formula  case  theory  remark  result
(Sc, F) co-substituted perovskite BaTiO3 (1 Sc on Ti sites and 1 F on O sites per 8 formula units)  lowest arrangement found, stress-free, space group Cm, pseudocubic axes a ≤ b ≤ c, single domain at 0 K and fixed strain  DFT (PBEsol)  the same calculation in r2SCAN+rVV10 missed its lab check; seems to include a switch that may be irreversible; the cell is polar, so this may be a frozen ferroelectric's response  permittivity between fields of ±1 MV/cm (along b) 218; polarization induced by 1 MV/cm (along b, in the stiffer sense) 4.23 μC/cm²; energy density stored at 1 MV/cm (along b, in the stiffer sense) 2.00 J/cm³; polarization induced by 1 MV/cm (along b, in the softer sense) 34.17 μC/cm²; energy density stored at 1 MV/cm (along b, in the softer sense) 4.95 J/cm³
glassy SrTiO3  reaction Ti-O + NH3 → Ti-NH2 + H-O of one molecule with one Ti-O bond, at one 1.78 Å bond picked as typical, with the attacked Ti bonded to 4 O, and the leaving O to 1 Ti and 3 Sr at angles of 99°, 108° and 133° to the bond  rev-vdW-DF2 on r2SCAN+rVV10 geometries  the same calculation in r2SCAN+rVV10 missed its lab check on reaction energies; a learned potential made the glass; other bonds change too; the search is unsure in glasses with a metal; the attacked bond doesn't fully break  reaction energy (from the free gas and the empty glass, negative if favourable) 1.67 eV